Calculated properties

SmCo4B4 (P42/n) / r2SCAN meta-GGA / average net Bader charge per Sm atom: 1.66 e / average net Bader charge per Co atom: -0.02 e / average net Bader charge per B atom: -0.40 e
IrSe2 (iridium(IV) selenide) (C2/m) / r2SCAN meta-GGA / orbital-resolved DOS at EF for Ir 5d (eV⁻¹ per Ir atom): 0.25 / orbital-resolved DOS at EF for Se 4p (eV⁻¹ per Se atom): 0.18